DFT results

With scalar-relativistic PBE0, we obtain for an isolated pair of neutral P and Hg atoms (lowest electronic state found, classical scattering by the repulsive part of the potential, by centre-of-mass energy) (remark: not checked against measurements) a transport cross-section σ<sub>tr</sub> at E = 100 eV of 4.16 Å², a transport cross-section σ<sub>tr</sub> at E = 300 eV of 2.61 Å², a transport cross-section σ<sub>tr</sub> at E = 1000 eV of 1.40 Å² and a transport cross-section σ<sub>tr</sub> at E = 3000 eV of 0.706 Å².
With scalar-relativistic MP2, we obtain for an isolated pair of neutral B atoms (lowest electronic state found, classical scattering by the repulsive part of the potential, by centre-of-mass energy) (remark: not checked against measurements) a transport cross-section σ<sub>tr</sub> at E = 100 eV of 0.965 Å², a transport cross-section σ<sub>tr</sub> at E = 300 eV of 0.403 Å², a transport cross-section σ<sub>tr</sub> at E = 1000 eV of 0.136 Å² and a transport cross-section σ<sub>tr</sub> at E = 3000 eV of 0.0385 Å².
Calculations on a pair of neutral He and Ta atoms in vacuum (lowest electronic state found, classical scattering by the repulsive part of the potential, by centre-of-mass energy) with scalar-relativistic r2SCAN (remark: not checked against measurements) yield a transport cross-section σ<sub>tr</sub> at E = 100 eV of 1.73 Å², a transport cross-section σ<sub>tr</sub> at E = 300 eV of 0.896 Å², a transport cross-section σ<sub>tr</sub> at E = 1000 eV of 0.385 Å² and a transport cross-section σ<sub>tr</sub> at E = 3000 eV of 0.155 Å².
Calculations on a pair of neutral Fe and Rh atoms in vacuum (lowest electronic state found, classical scattering by the repulsive part of the potential, by centre-of-mass energy) with scalar-relativistic PBE0 (remark: not checked against measurements) yield a transport cross-section σ<sub>tr</sub> at E = 100 eV of 3.68 Å², a transport cross-section σ<sub>tr</sub> at E = 300 eV of 2.39 Å², a transport cross-section σ<sub>tr</sub> at E = 1000 eV of 1.37 Å² and a transport cross-section σ<sub>tr</sub> at E = 3000 eV of 0.737 Å².
With scalar-relativistic MP2, we obtain for a pair of neutral Ar and Mo atoms in vacuum (lowest electronic state found, classical scattering by the repulsive part of the potential, by centre-of-mass energy) (remark: not checked against measurements) a transport cross-section σ<sub>tr</sub> at E = 100 eV of 4.08 Å², a transport cross-section σ<sub>tr</sub> at E = 300 eV of 2.45 Å², a transport cross-section σ<sub>tr</sub> at E = 1000 eV of 1.26 Å² and a transport cross-section σ<sub>tr</sub> at E = 3000 eV of 0.606 Å².
Calculations on a pair of neutral Co and Pt atoms in vacuum (lowest electronic state found, classical scattering by the repulsive part of the potential, by centre-of-mass energy) with scalar-relativistic LDA (remark: not checked against measurements) yield a transport cross-section σ<sub>tr</sub> at E = 100 eV of 4.11 Å², a transport cross-section σ<sub>tr</sub> at E = 300 eV of 2.72 Å², a transport cross-section σ<sub>tr</sub> at E = 1000 eV of 1.59 Å² and a transport cross-section σ<sub>tr</sub> at E = 3000 eV of 0.895 Å².
Calculations on a pair of neutral Ta and W atoms in vacuum (lowest electronic state found, classical scattering by the repulsive part of the potential, by centre-of-mass energy) with scalar-relativistic ωB97M-V (remark: not checked against measurements) yield a transport cross-section σ<sub>tr</sub> at E = 100 eV of 4.91 Å², a transport cross-section σ<sub>tr</sub> at E = 300 eV of 3.40 Å², a transport cross-section σ<sub>tr</sub> at E = 1000 eV of 2.10 Å² and a transport cross-section σ<sub>tr</sub> at E = 3000 eV of 1.25 Å².
With scalar-relativistic PBE0, we obtain for a pair of neutral Xe and Pt atoms in vacuum (lowest electronic state found, classical scattering by the repulsive part of the potential, by centre-of-mass energy) (remark: not checked against measurements) a transport cross-section σ<sub>tr</sub> at E = 100 eV of 5.76 Å², a transport cross-section σ<sub>tr</sub> at E = 300 eV of 3.86 Å², a transport cross-section σ<sub>tr</sub> at E = 1000 eV of 2.26 Å² and a transport cross-section σ<sub>tr</sub> at E = 3000 eV of 1.27 Å².
With scalar-relativistic CCSD(T), we obtain for an isolated pair of neutral Co and Nb atoms (lowest electronic state found, classical scattering by the repulsive part of the potential, by centre-of-mass energy) (remark: not checked against measurements; less sure, as one determinant describes the pair poorly) a transport cross-section σ<sub>tr</sub> at E = 100 eV of 3.57 Å², a transport cross-section σ<sub>tr</sub> at E = 300 eV of 2.33 Å², a transport cross-section σ<sub>tr</sub> at E = 1000 eV of 1.35 Å² and a transport cross-section σ<sub>tr</sub> at E = 3000 eV of 0.719 Å².
With scalar-relativistic CCSD(T), we obtain for a pair of neutral V and Te atoms in vacuum (lowest electronic state found, classical scattering by the repulsive part of the potential, by centre-of-mass energy) (remark: not checked against measurements) a transport cross-section σ<sub>tr</sub> at E = 100 eV of 4.69 Å², a transport cross-section σ<sub>tr</sub> at E = 300 eV of 2.88 Å², a transport cross-section σ<sub>tr</sub> at E = 1000 eV of 1.48 Å² and a transport cross-section σ<sub>tr</sub> at E = 3000 eV of 0.763 Å².
With scalar-relativistic Hartree-Fock, we obtain for a pair of neutral Al and Te atoms in vacuum (lowest electronic state found, classical scattering by the repulsive part of the potential, by centre-of-mass energy) (remark: not checked against measurements) a transport cross-section σ<sub>tr</sub> at E = 100 eV of 4.06 Å², a transport cross-section σ<sub>tr</sub> at E = 300 eV of 2.39 Å², a transport cross-section σ<sub>tr</sub> at E = 1000 eV of 1.22 Å² and a transport cross-section σ<sub>tr</sub> at E = 3000 eV of 0.574 Å².
With scalar-relativistic PBE0, we obtain for a pair of neutral Cr and Ta atoms in vacuum (lowest electronic state found, classical scattering by the repulsive part of the potential, by centre-of-mass energy) (remark: not checked against measurements) a transport cross-section σ<sub>tr</sub> at E = 100 eV of 3.79 Å², a transport cross-section σ<sub>tr</sub> at E = 300 eV of 2.53 Å², a transport cross-section σ<sub>tr</sub> at E = 1000 eV of 1.49 Å² and a transport cross-section σ<sub>tr</sub> at E = 3000 eV of 0.816 Å².
With scalar-relativistic PBE0, we obtain for a pair of neutral Kr and Os atoms in vacuum (lowest electronic state found, classical scattering by the repulsive part of the potential, by centre-of-mass energy) (remark: not checked against measurements) a transport cross-section σ<sub>tr</sub> at E = 100 eV of 4.97 Å², a transport cross-section σ<sub>tr</sub> at E = 300 eV of 3.23 Å², a transport cross-section σ<sub>tr</sub> at E = 1000 eV of 1.83 Å² and a transport cross-section σ<sub>tr</sub> at E = 3000 eV of 1.01 Å².
With scalar-relativistic CCSD(T), we obtain for a pair of neutral Ge and Y atoms in vacuum (lowest electronic state found, classical scattering by the repulsive part of the potential, by centre-of-mass energy) (remark: not checked against measurements; less sure, as one determinant describes the pair poorly) a transport cross-section σ<sub>tr</sub> at E = 100 eV of 4.44 Å², a transport cross-section σ<sub>tr</sub> at E = 300 eV of 2.69 Å², a transport cross-section σ<sub>tr</sub> at E = 1000 eV of 1.44 Å² and a transport cross-section σ<sub>tr</sub> at E = 3000 eV of 0.767 Å².
Calculations on an isolated pair of neutral Rb and In atoms (lowest electronic state found, classical scattering by the repulsive part of the potential, by centre-of-mass energy) with scalar-relativistic PBE0 (remark: not checked against measurements) yield a transport cross-section σ<sub>tr</sub> at E = 100 eV of 5.19 Å², a transport cross-section σ<sub>tr</sub> at E = 300 eV of 3.20 Å², a transport cross-section σ<sub>tr</sub> at E = 1000 eV of 1.79 Å² and a transport cross-section σ<sub>tr</sub> at E = 3000 eV of 0.936 Å².
With scalar-relativistic CCSD(T), we obtain for a pair of neutral Se and Ba atoms in vacuum (lowest electronic state found, classical scattering by the repulsive part of the potential, by centre-of-mass energy) (remark: not checked against measurements) a transport cross-section σ<sub>tr</sub> at E = 100 eV of 5.50 Å² and a transport cross-section σ<sub>tr</sub> at E = 300 eV of 3.35 Å².
With scalar-relativistic PBE0, we obtain for a pair of neutral I and Ta atoms in vacuum (lowest electronic state found, classical scattering by the repulsive part of the potential, by centre-of-mass energy) (remark: not checked against measurements) a transport cross-section σ<sub>tr</sub> at E = 100 eV of 5.86 Å², a transport cross-section σ<sub>tr</sub> at E = 300 eV of 3.73 Å², a transport cross-section σ<sub>tr</sub> at E = 1000 eV of 2.11 Å² and a transport cross-section σ<sub>tr</sub> at E = 3000 eV of 1.19 Å².
With scalar-relativistic LDA, we obtain for a pair of neutral Cu and Rb atoms in vacuum (lowest electronic state found, classical scattering by the repulsive part of the potential, by centre-of-mass energy) (remark: not checked against measurements) a transport cross-section σ<sub>tr</sub> at E = 100 eV of 3.79 Å², a transport cross-section σ<sub>tr</sub> at E = 300 eV of 2.38 Å², a transport cross-section σ<sub>tr</sub> at E = 1000 eV of 1.36 Å² and a transport cross-section σ<sub>tr</sub> at E = 3000 eV of 0.704 Å².
With scalar-relativistic CCSD(T), we obtain for a pair of neutral Na and Co atoms in vacuum (lowest electronic state found, classical scattering by the repulsive part of the potential, by centre-of-mass energy) (remark: not checked against measurements) a transport cross-section σ<sub>tr</sub> at E = 100 eV of 2.69 Å², a transport cross-section σ<sub>tr</sub> at E = 300 eV of 1.53 Å² and a transport cross-section σ<sub>tr</sub> at E = 1000 eV of 0.714 Å².
Calculations on a pair of neutral Ag and Cd atoms in vacuum (lowest electronic state found, classical scattering by the repulsive part of the potential, by centre-of-mass energy) with scalar-relativistic ωB97M-V (remark: not checked against measurements) yield a transport cross-section σ<sub>tr</sub> at E = 100 eV of 5.40 Å², a transport cross-section σ<sub>tr</sub> at E = 300 eV of 3.45 Å², a transport cross-section σ<sub>tr</sub> at E = 1000 eV of 1.91 Å² and a transport cross-section σ<sub>tr</sub> at E = 3000 eV of 1.05 Å².
Calculations on a pair of neutral Mn and Rb atoms in vacuum (lowest electronic state found, classical scattering by the repulsive part of the potential, by centre-of-mass energy) with scalar-relativistic MP2 (remark: not checked against measurements; less sure, as one determinant describes the pair poorly) yield a transport cross-section σ<sub>tr</sub> at E = 100 eV of 3.86 Å², a transport cross-section σ<sub>tr</sub> at E = 300 eV of 2.40 Å², a transport cross-section σ<sub>tr</sub> at E = 1000 eV of 1.30 Å² and a transport cross-section σ<sub>tr</sub> at E = 3000 eV of 0.651 Å².
Calculations on a pair of neutral Pd and In atoms in vacuum (lowest electronic state found, classical scattering by the repulsive part of the potential, by centre-of-mass energy) with scalar-relativistic Hartree-Fock (remark: not checked against measurements) yield a transport cross-section σ<sub>tr</sub> at E = 100 eV of 5.38 Å², a transport cross-section σ<sub>tr</sub> at E = 300 eV of 3.44 Å², a transport cross-section σ<sub>tr</sub> at E = 1000 eV of 1.92 Å² and a transport cross-section σ<sub>tr</sub> at E = 3000 eV of 1.05 Å².
Calculations on a pair of neutral Cd and Cs atoms in vacuum (lowest electronic state found, classical scattering by the repulsive part of the potential, by centre-of-mass energy) with scalar-relativistic PBE0 (remark: not checked against measurements) yield a transport cross-section σ<sub>tr</sub> at E = 100 eV of 5.71 Å², a transport cross-section σ<sub>tr</sub> at E = 300 eV of 3.65 Å², a transport cross-section σ<sub>tr</sub> at E = 1000 eV of 2.08 Å² and a transport cross-section σ<sub>tr</sub> at E = 3000 eV of 1.12 Å².
With scalar-relativistic r2SCAN, we obtain for a pair of neutral Se and Nb atoms in vacuum (lowest electronic state found, classical scattering by the repulsive part of the potential, by centre-of-mass energy) (remark: not checked against measurements) a transport cross-section σ<sub>tr</sub> at E = 100 eV of 4.63 Å², a transport cross-section σ<sub>tr</sub> at E = 300 eV of 2.87 Å², a transport cross-section σ<sub>tr</sub> at E = 1000 eV of 1.51 Å² and a transport cross-section σ<sub>tr</sub> at E = 3000 eV of 0.809 Å².